Computed values

Compound; Case; Method; Remark; Result
O vacancy with 2 N in place of 2 O beside it near the interface of orthorhombic Hf0.5Zr0.5O2(100) on amorphous Al2O3; distance from interface 1 into the amorphous Al2O3: 0.7 Å; TASK; "one site in one model; the same calculation in HSE06 missed its lab check"; "trap level Et(+2/0) referenced to EV of orthorhombic Hf0.5Zr0.5O2 1.78 eV; trap level Et(0/-1) referenced to EV of orthorhombic Hf0.5Zr0.5O2 5.01 eV"
oxygen interstitial near the interface between orthorhombic Hf0.5Zr0.5O2(100) and amorphous SiO2; a-SiO2, 0.8 Å from interface 2, bonding 1 O + 1 Si (charge +2) / 1 Hf + 2 Si (charge -2); DFT (r2SCAN); "one site in one model; not converged with the cell's size; the same calculation in HSE06 missed its lab check"; trap level Et(0/-2) referenced to EV of orthorhombic Hf0.5Zr0.5O2 1.99 eV